Simulation summary

Compound & Space group & System & Theory & Result \\
\hline
GeSc2Se2Te2 & R-3m & at 1 GPa & PBE+D3(BJ) & a 3.747 angstrom; cell parameter along the c axis 45.35 angstrom; crystal density 5.202 g/cm^3; average nearest-neighbor distance ⟨dNN⟩ 2.663 angstrom; shortest Te–neighbor distance in the first coordination shell 2.783 angstrom; largest Te–ligand distance in the first coordination shell 2.783 angstrom \\
RuCoAl2 & Fm-3m & - & DFT-PBE & a 5.868 angstrom; crystal density 7.034 g/cm^3; average nearest-neighbor distance ⟨dNN⟩ 2.541 angstrom \\